Simulation summary

crystal, symmetry, case, experimental value, method, remark, result
cubic Cl3KMn, -, -, "Cl3KMn (α, Pnma): ordered moment = 4.6 μB (for Mn)", r2SCAN meta-GGA, -, hole eff. mass (directional harmonic avg.) 1.251 m0; maximum local spin moment 4.484 μ_B
AsS3F, Pc, -, -, PBEsol+D3(BJ), -, hole eff. mass (directional harmonic avg.) 0.777 m0
tetragonal La2N2Se2Sn, No. 139, -, -, MGGAC, -, hole eff. mass (directional harmonic avg.) 0.433 m0
monoclinic B3Ga2N5, No. 8, -, -, DFT (PBEsol), doubtful, hole eff. mass (directional harmonic avg.) 0.652 m0
CsAg2AuS2, C2/c, on the lattice of RbAg2AuS2, -, DFT (PBEsol), -, hole eff. mass (directional harmonic avg.) 0.445 m0
rhombohedral Al4As4SeZn, No. 160, -, -, vdW-DF, -, hole eff. mass (directional harmonic avg.) 0.323 m0
Pb6STe5, C2/m, -1% biaxial strain in the (010) plane, -, DFT (PBEsol), -, hole eff. mass (directional harmonic avg.) 0.099 m0; E(ε) − E(0) 1.955 meV/atom; avg. in-plane stress (+ = tension) -0.937 GPa
Sr4Bi3SbO14, C2/m, -, -, r2SCAN meta-GGA, doubtful, hole eff. mass (directional harmonic avg.) 2.102 m0
orthorhombic CaPb2S4Sr, No. 74, -, -, r2SCAN meta-GGA, doubtful, hole eff. mass (directional harmonic avg.) 0.590 m0
rhombohedral MnO3Zr, No. 161, -, -, r2SCAN meta-GGA, doubtful, hole eff. mass (directional harmonic avg.) 5.831 m0
tetragonal O6Pb2SrTi, No. 99, -, -, DFT (PBEsol), doubtful, hole eff. mass (directional harmonic avg.) 1.500 m0
orthorhombic I2Li5N, No. 71, keeping the Li5NBr2 lattice, -, PBEsol+D3(BJ), doubtful, hole eff. mass (directional harmonic avg.) 1.959 m0